Computed values

We ran WC on an atomically thin sheet of ordered CrSiTe$_{2.5}$S$_{0.5}$ (remark: doubtful: it includes the strain energy of another functional's geometry) and found that its energy of mixing from CrSiTe3 and CrSiS3 as such sheets is 14.00 meV/atom.
When an atomically thin sheet of CrSiTeS$_2$ is calculated with SevenNet-l3i5 (machine-learned potential) (remark: not the ground state; doubtful: the cell and its end members may not have kept one structure), the energy of mixing from CrSiTe3 and CrSiS3 as such sheets is 30.94 meV/atom.